Calculations on the lanthanum rhodium palladium germanide La2Rh4PdGe3 (P-4m2, #115) with r²SCAN yield a ratio of absorption cross-section to particle volume for a small sphere suspended in water at wavelengths of 400 to 700 nm of 17 μm²/μm³ and a ratio of absorption cross-section to particle volume for a small sphere suspended in water at wavelengths of 700 to 1350 nm of 5.2 μm²/μm³.
With r²SCAN, we obtain for W2Rh3Ir3 intermetallic (Amm2, #38) a ratio of absorption cross-section to particle volume for a small sphere suspended in water at wavelengths of 400 to 700 nm of 5.7 μm²/μm³ and a ratio of absorption cross-section to particle volume for a small sphere suspended in water at wavelengths of 700 to 1350 nm of 3.1 μm²/μm³.